Calculated properties

- TiVO₄ [Pmn2₁, orthorhombic]: AM05 (remark: doubtful: it includes the strain energy of another functional's geometry) energy relative to the P21/c structure 5.91 meV/atom
- Ca₂GeO₄ [P6₃mc, hexagonal]: GGA-PBEsol energy relative to the P21/c structure 268.7 meV/atom
- Na₃YCl₆ [R3̄, rhombohedral]: GGA-PBE (remark: doubtful: it includes the strain energy of another functional's geometry) energy relative to the P21/c structure -2.85 meV/atom
- anatase TiO₂ [I4₁/amd, tetragonal]: vdW-DF-cx energy relative to the P21/c structure 11.34 meV/atom
- HfO2 [P42/nmc]: GGA-PBE energy relative to the P21/c structure 55.44 meV/atom
- NaSb [P63/mmc]: PET-OMat-S (machine-learned potential) energy relative to the P21/c structure 630.1 meV/atom
- cubic ZrO₂: optB86b-vdW (remark: doubtful: it includes the strain energy of another functional's geometry) energy relative to the P21/c structure 48.49 meV/atom
- WO3 [P4/nmm]: r²SCAN energy relative to the P21/c structure 7.87 meV/atom
- ZrSe₂ [P4₂/nmc, tetragonal]: GFN1-xTB (tight binding) energy relative to the P21/c structure 78.64 meV/atom
- Bi₂O₃ [P4̄b2, tetragonal]: r²SCAN energy relative to the P21/c structure 267.4 meV/atom
- trigonal Se: rev-vdW-DF2 energy relative to the P21/c structure -64.22 meV/atom
- akimotoite (MgSiO3) [R-3]: MACE-MPA-0 (machine-learned potential) energy relative to the P21/c structure 113.4 meV/atom
- MoO₃-II [P2₁/m, monoclinic]: GGA-PBE (remark: doubtful: it includes the strain energy of another functional's geometry) energy relative to the P21/c structure 12.33 meV/atom
- HfVO4 [Pmn21]: LAK (remark: doubtful: it includes the strain energy of another functional's geometry) energy relative to the P21/c structure -6.81 meV/atom
- VNbO₄ [Cmmm, orthorhombic]: GGA-PBE (remark: doubtful: it includes the strain energy of another functional's geometry) energy relative to the P21/c structure 16.75 meV/atom
- orthorhombic ZnGeN₂: GGA-PBE energy relative to the P21/c structure -69.84 meV/atom
- ZrS₂ [I4₁/amd, tetragonal]: GFN1-xTB (tight binding) (remark: doubtful: it relaxed to a cell whose proportions differ from the given one's by over 8%) energy relative to the P21/c structure 33.47 meV/atom
- Sr₂CaWO₆ [Pmmn, orthorhombic]: GGA-PBEsol energy relative to the P21/c structure 69.13 meV/atom
- Ag₂Te [I4/mmm, tetragonal]: r²SCAN energy relative to the P21/c structure 43.76 meV/atom